According to PBE, CoFe<sub>3</sub>Pt<sub>4</sub> (C2/m) ([001] axis strained by +1%, remaining dimensions unchanged) has a calculated band-gap energy of 0.0 eV.

According to HSE06, Al<sub>3</sub>O<sub>8</sub>ScZn<sub>2</sub> (R-3m) has a calculated band-gap energy of 5.4 eV.

According to BLYP, a two-dimensional (2D) nanosheet of PtSe<sub>6</sub>Zr<sub>2</sub> has a calculated band-gap energy of 0.6 eV.

According to GW (G0W0@PBE), fluorite CdF2 (Fm-3m) (-1.5% uniaxial strain along [110]) has a calculated band-gap energy of 5.4 eV. Experiment gives unstrained CdF2 (Fm-3m) a band gap of 8.0 eV (approximate).

According to HSE06@PBE, ordered Cs<sub>0.5</sub>Li<sub>0.5</sub>PbCl<sub>3</sub> (P4/mmm) (pressurized to 1.5 GPa) has a calculated band-gap energy of 2.8 eV.

According to PBE, LiNi<sub>6</sub>P<sub>4</sub> (P-6m2) has a calculated band-gap energy of 0.0 eV.

According to HSE06, ordered SnS<sub>1.5</sub>Se<sub>0.5</sub> (Pm) (ε<sub>biax</sub> = +3% in the (100) plane, all other strains zero) has a calculated band-gap energy of 1.6 eV.

At the HSE06@PBE level, F<sub>2</sub>Ge (P2<sub>1</sub>2<sub>1</sub>2<sub>1</sub>) (biaxial ε<sub>∥</sub> = -1.5%, (100) plane) shows a calculated band-gap energy of 5.2 eV.